Computed values

Q: What does HSE06 on r²SCAN+rVV10 geometries give for anatase-type TiO2 containing 1 titanium vacancy and 4 O-site F for every 8 formula units (lowest-energy configuration found, zero stress) (remark: the same calculation in r2SCAN+rVV10 missed its lab check; these methods wrongly put other TiO2 phases below rutile)?
A: The ΔE vs. rutile is -21.6 meV per formula unit.

Q: What does rev-vdW-DF2 give for the dissociation of adsorbed CH3CHCHCH2 into adsorbed CH2CHCHCH2 and H on Rh(111) (remark: not checked against measurements)?
A: The reaction energy at infinite separation of the adsorbed species is -0.21 eV.

Q: What does r²SCAN+rVV10 give for an F atom (bonded to N; one of 2 alike) of intact adsorbed NF2 on clean (111) surface of copper (adsorption density 1.14 nm⁻²)?
A: The interatomic distance between bonded F and N atoms is 1.46 Å and the height relative to the topmost heavy atom of the surface before adsorption is 2.3 Å.

Task: estimate the scalar-relativistic MP2 result for the Cl + Te system (two neutral atoms in free space) (lowest state found, head-on (180° c.m. scattering), c.m. energies) (remark: not checked against measurements).
Answer: distance of closest approach r_0 at E = 1 eV 1.841 Å, distance of closest approach r_0 at E = 3 eV 1.764 Å, distance of closest approach r_0 at E = 10 eV 1.609 Å, distance of closest approach r_0 at E = 30 eV 1.400 Å, distance of closest approach r_0 at E = 100 eV 1.113 Å and distance of closest approach r_0 at E = 300 eV 0.837 Å

Task: estimate the transition-state theory on rev-vdW-DF2//r²SCAN+rVV10 result for the reaction O-H* + Hf(NMe2)4 → O-Hf(NMe2)3* + HNMe2 (Hf(NMe2)4 = tetrakis(dimethylamido)hafnium) at a full inhibitor layer of trimethoxy(phenyl)silane (bound by SiPh(OMe)3 + H* → SiC8H11O2* + CH4O; 2.5 per nm²), less one molecule per cell, on amorphous HfO2 with 6.7×10¹⁴ OH/cm² (1.19 nm² slab cell, gas phase at 10 Pa) (remark: not checked against measurements; a higher saddle may lie on the way; a surface atom is drawn up, over an unknown barrier; an unconfirmed saddle; one patch of a glass that a learned potential made; the reference layer relaxed to a lower form; with estimated vibrations).
Answer: log₁₀ of the net reaction rate per surface site (s⁻¹) at 150 °C, side reactions ignored -7.3, log₁₀ of the net reaction rate per surface site (s⁻¹) at 250 °C, side reactions ignored -6.8 and log₁₀ of the net reaction rate per surface site (s⁻¹) at 350 °C, side reactions ignored -6.5

Task: estimate the HISS result for a-In-Ga-O (In:Ga = 1:2) containing an O_i defect (mean across sites, E_F at CBM, reservoir ½O2) (remark: a learned potential made the glass; not checked against measurements, and a related check on crystals missed).
Answer: formation energy in charge state 0 0.95 eV and formation energy in charge state -2 -2.29 eV

Task: estimate the rev-vdW-DF2 result for *CH2CC → *CHCC + *H on t-MoSi2(112) (tetragonal phase, Si-terminated) (remark: not checked against measurements).
Answer: reaction energy at infinite separation of the adsorbed species -0.39 eV

Q: What does HSE06 (partly with r²SCAN force constants) + T-matrix and Boltzmann transport give for Nb on Si's site in β-Si3N4 (P63/m) (charge +1, no free-carrier scattering, 1e20 defects/cm³, 300 K, relaxation-time approximation) (remark: the same calculation in r2SCAN missed its lab check on dopants that give free carriers; the defect's scattering is probably a little low; may not be converged in the phonon mesh; this method makes the pure crystal's conductivity far too high)?
A: The ν at 50% cumulative κ_L is 2.8 THz and the MFP below which phonons contribute 50% of the lattice thermal conductivity is 210 nm.